Computed values

Sr4N2HBr (space group No. 166) was studied in PBEsol, where its formation energy from the elements equals -1.06 eV/atom. Within HSE06, YLuH4 (space group P4/mmm) (1 + 1 superlattice) is found to have a formation energy from the elements of -0.77 eV/atom. Within r2SCAN+SOC, the magnesium silver gallium selenide MgAgGaSe3 (space group No. 8) (remark: doubtful: it includes the strain energy of another functional's geometry) is found to have a formation energy from the elements of -0.82 eV/atom. Within PBEsol, the Cu-Ni-Sn compound CuNiSn (space group No. 129) is found to have a formation energy from the elements of -0.12 eV/atom. sodium lanthanum titanate (space group No. 146) was studied in HSE06, where its formation energy from the elements equals -3.17 eV/atom. barium zinc fluoride (space group No. 63) was studied in r2SCAN+D3(BJ) (remark: doubtful: it includes the strain energy of another functional's geometry), where its formation energy from the elements equals -3.41 eV/atom. PbHg2ZnTe3S (space group No. 25) was studied in PBEsol, where its formation energy from the elements equals -0.20 eV/atom. Hf2PtS4Se2 (space group No. 156) was studied in PET-OMat-S+D3(BJ) (machine-learned potential), where its formation energy from the elements equals -1.21 eV/atom.